Calculated properties

formula, space group, system, functional, workfunction [eV]
(100)-oriented niobium diarsenide surface, C2/m, thickness t = 16.3 Å, HSE06 hybrid DFT, 4.94
(100)-oriented TiIrAl2 surface, I-4m2, thickness t = 9.7 Å, r2SCAN meta-GGA, 4.38
(001)-oriented Mn4GeS8 surface, F-43m, thickness t = 9.3 Å, HSE06 hybrid DFT, 5.44
(100)-oriented Zr5In surface, Cmmm, thickness t = 8.8 Å, HSE12s, 3.82